At the r2SCAN+rVV10 level, molybdenum cluster (n = 6) on a bare TiN(100) substrate (lowest-energy isomer identified, without surface reaction) (remark: this method missed its lab check) shows a binding energy per atom against isolated adatoms (positive if bound) of 2.10 eV, an energy per atom relative to the bulk metal of 1.90 eV, a binding energy per atom against free atoms (positive if bound) of 4.09 eV, an energy to split into adsorbed clusters of 4 and 2 atoms of 2.46 eV and an energy to split into adsorbed clusters of 3 and 3 atoms of 3.84 eV. At the DFT (PBEsol) level, a supported In_2 cluster on a single layer of WSe₂ (lowest-energy isomer identified, without surface reaction) (remark: the same calculation in r2SCAN+rVV10 missed its lab check) shows a binding energy per atom against isolated adatoms (positive if bound) of 0.28 eV, an energy to detach one atom as an isolated adatom of 0.56 eV and a binding energy per atom against free atoms (positive if bound) of 1.26 eV. At the HSE06+D3(BJ)//r2SCAN+rVV10 level, a 4-atom Co cluster on monolayer h-BN (lowest form found, unreacted with the surface) (remark: the same calculation in r2SCAN+rVV10 missed its lab check) shows a binding energy per atom against isolated adatoms (positive if bound) of 1.14 eV, a binding energy per atom against free atoms (positive if bound) of 1.31 eV and an energy to split into adsorbed clusters of 2 and 2 atoms of 1.12 eV. At the DFT (PBEsol) level, a cluster of 6 Bi atoms on Ru(0001) precovered with 0.25 ML of O at hcp sites in a (2×2) pattern (lowest-energy isomer identified, without surface reaction) (remark: the same calculation in r2SCAN+rVV10 missed its lab check; a larger cell may hold a lower, longer shape) shows a binding energy per atom against isolated adatoms (positive if bound) of -0.46 eV, an energy to detach one atom as an isolated adatom of -1.59 eV, a binding energy per atom against free atoms (positive if bound) of 3.60 eV, an energy to split into adsorbed clusters of 4 and 2 atoms of -1.73 eV and an energy to split into adsorbed clusters of 3 and 3 atoms of -2.58 eV. At the rev-vdW-DF2 level, silver cluster (n = 4) on a bare GaN(10-10) substrate (lowest-energy isomer identified, without surface reaction) (remark: the same calculation in r2SCAN+rVV10 missed its lab check) shows a binding energy per atom against isolated adatoms (positive if bound) of 0.61 eV, an energy to detach one atom as an isolated adatom of 0.84 eV, an energy per atom relative to the bulk metal of 0.70 eV, a binding energy per atom against free atoms (positive if bound) of 2.07 eV and an energy to split into adsorbed clusters of 2 and 2 atoms of 0.40 eV. According to DFT (PBEsol), 5-atom Ir cluster on the Ag(111) surface (lowest-energy isomer identified, without surface reaction) (remark: the same calculation in r2SCAN+rVV10 missed its lab check; rests on an intact structure that is metastable against reacting with the surface; the program warned about an electronic state) has a binding energy per atom against isolated adatoms (positive if bound) of 2.10 eV, an energy to detach one atom as an isolated adatom of 2.65 eV, an energy per atom relative to the bulk metal of 2.41 eV, a binding energy per atom against free atoms (positive if bound) of 5.97 eV and an energy to split into adsorbed clusters of 3 and 2 atoms of 3.62 eV. At the DFT (PBEsol) level, a 3-atom Mo cluster on Ta(110) (lowest form found, unreacted with the surface) (remark: the same calculation in r2SCAN+rVV10 missed its lab check) shows a binding energy per atom against isolated adatoms (positive if bound) of 0.43 eV, an energy to detach one atom as an isolated adatom of 0.72 eV, an energy per atom relative to the bulk metal of 0.86 eV and a binding energy per atom against free atoms (positive if bound) of 6.26 eV. According to r2SCAN+rVV10, Re_4 on graphene (lowest-energy isomer identified, without surface reaction) (remark: this method missed its lab check) has a binding energy per atom against isolated adatoms (positive if bound) of 3.35 eV, an energy to detach one atom as an isolated adatom of 4.85 eV, an energy per atom relative to the bulk metal of 4.39 eV, a binding energy per atom against free atoms (positive if bound) of 3.57 eV and an energy to split into adsorbed clusters of 2 and 2 atoms of 4.19 eV. At the r2SCAN+rVV10 level, magnesium cluster (n = 5) on a bare alpha-phase Al₂O₃(0001) substrate (lowest-energy isomer identified, without surface reaction) (remark: this method missed its lab check) shows a binding energy per atom against isolated adatoms (positive if bound) of 0.17 eV, an energy to detach one atom as an isolated adatom of 0.42 eV, an energy per atom relative to the bulk metal of -0.05 eV, a binding energy per atom against free atoms (positive if bound) of 1.87 eV and an energy to split into adsorbed clusters of 3 and 2 atoms of 0.59 eV. At the rev-vdW-DF2 level, a 4-atom copper cluster on the α-cristobalite SiO₂(101) surface functionalized with 4.9 Si-CH₃ groups/nm² (lowest-energy isomer identified, without surface reaction) (remark: the same calculation in r2SCAN+rVV10 missed its lab check) shows a binding energy per atom against isolated adatoms (positive if bound) of 1.52 eV, an energy to detach one atom as an isolated adatom of 2.28 eV, an energy per atom relative to the bulk metal of 1.83 eV, a binding energy per atom against free atoms (positive if bound) of 1.77 eV and an energy to split into adsorbed clusters of 2 and 2 atoms of 1.19 eV. According to rev-vdW-DF2, an adsorbed Ru 4-mer on clean rutile-type TiO₂(110) (lowest-energy isomer identified, without surface reaction) (remark: the same calculation in r2SCAN+rVV10 missed its lab check; depends on the slab's thickness) has a binding energy per atom against isolated adatoms (positive if bound) of 1.78 eV, an energy to detach one atom as an isolated adatom of 2.76 eV, an energy per atom relative to the bulk metal of 2.63 eV, a binding energy per atom against free atoms (positive if bound) of 4.53 eV and an energy to split into adsorbed clusters of 2 and 2 atoms of 1.93 eV. At the rev-vdW-DF2 level, gold cluster (n = 4) on a bare AlN(10-10) substrate (lowest-energy isomer identified, without surface reaction) (remark: the same calculation in r2SCAN+rVV10 missed its lab check; a larger cell may hold a lower, longer shape) shows a binding energy per atom against isolated adatoms (positive if bound) of 0.73 eV, an energy to detach one atom as an isolated adatom of 1.10 eV, an energy per atom relative to the bulk metal of 0.49 eV, a binding energy per atom against free atoms (positive if bound) of 2.88 eV and an energy to split into adsorbed clusters of 2 and 2 atoms of 0.31 eV.